First-principles data

crystal	symmetry	case	theory	result
Fe3Sn	Immm, #71	-	PBEsol+DMFT	largest local d moment surviving at long times in the paramagnet 2.410 μ_B; highest instantaneous on-site magnetic moment of the d electrons 2.647 μ_B
TaPd	P4/nmm, #129	-0.8% [100] uniaxial strain	PBEsol+DMFT	largest local d moment surviving at long times in the paramagnet 0.000 μ_B; highest instantaneous on-site magnetic moment of the d electrons 0.820 μ_B; quasiparticle mass renormalization 1.008
MnTlSn	I4mm, #107	-	PBEsol+DMFT	largest local d moment surviving at long times in the paramagnet 3.490 μ_B; highest instantaneous on-site magnetic moment of the d electrons 3.625 μ_B
MoNiRu	P-6m2, #187	cell parameters taken from MoNiCu	PBEsol+DMFT	largest local d moment surviving at long times in the paramagnet 0.206 μ_B; highest instantaneous on-site magnetic moment of the d electrons 1.759 μ_B; quasiparticle mass renormalization 1.276
KCo2P2	I4/mmm, #139	-	PBEsol+DMFT	largest local d moment surviving at long times in the paramagnet 0.106 μ_B; highest instantaneous on-site magnetic moment of the d electrons 1.394 μ_B; quasiparticle mass renormalization 1.218
Ti2CuB2	Cmmm, #65	-	PBEsol+DMFT	largest local d moment surviving at long times in the paramagnet 0.096 μ_B; highest instantaneous on-site magnetic moment of the d electrons 1.591 μ_B; quasiparticle mass renormalization 1.108
Fe9Sn2Si	Immm, #71	-	PBEsol+DMFT	largest local d moment surviving at long times in the paramagnet 2.358 μ_B; highest instantaneous on-site magnetic moment of the d electrons 2.612 μ_B
WV3S8	P-6m2, #187	cell parameters taken from WMo3S8	PBEsol+DMFT	largest local d moment surviving at long times in the paramagnet 0.477 μ_B; highest instantaneous on-site magnetic moment of the d electrons 1.808 μ_B; quasiparticle mass renormalization 1.473
CoBiSe	Pmn2_1, #31	-	PBEsol+DMFT	largest local d moment surviving at long times in the paramagnet 0.202 μ_B; highest instantaneous on-site magnetic moment of the d electrons 1.387 μ_B; quasiparticle mass renormalization 1.427
LaMn2Ge2N	Cmmm	+2% biaxial strain in the (001) plane	PBEsol+DMFT	largest local d moment surviving at long times in the paramagnet 2.601 μ_B; highest instantaneous on-site magnetic moment of the d electrons 2.985 μ_B
Sr2CuS3	Immm	on the lattice of Ba2CuS3	PBEsol+DMFT	largest local d moment surviving at long times in the paramagnet 0.029 μ_B; highest instantaneous on-site magnetic moment of the d electrons 0.472 μ_B; quasiparticle mass renormalization 1.015
HfTiN	P4/nmm	-	PBEsol+DMFT	largest local d moment surviving at long times in the paramagnet 0.152 μ_B; highest instantaneous on-site magnetic moment of the d electrons 1.613 μ_B; quasiparticle mass renormalization 1.179
HfNbPtS6	P3m1, #156	-	PBEsol+DMFT	largest local d moment surviving at long times in the paramagnet 0.230 μ_B; highest instantaneous on-site magnetic moment of the d electrons 1.684 μ_B; quasiparticle mass renormalization 1.165
AgNiSb2	P-3m1	-	PBEsol+DMFT	largest local d moment surviving at long times in the paramagnet 0.030 μ_B; highest instantaneous on-site magnetic moment of the d electrons 0.957 μ_B; quasiparticle mass renormalization 1.093
RhSn2	I4/mcm, #140	-	PBEsol+DMFT	largest local d moment surviving at long times in the paramagnet 0.061 μ_B; highest instantaneous on-site magnetic moment of the d electrons 1.155 μ_B; quasiparticle mass renormalization 1.059
Zr5TiSi4	P4/m	-	PBEsol+DMFT	largest local d moment surviving at long times in the paramagnet 0.395 μ_B; highest instantaneous on-site magnetic moment of the d electrons 1.650 μ_B; quasiparticle mass renormalization 1.108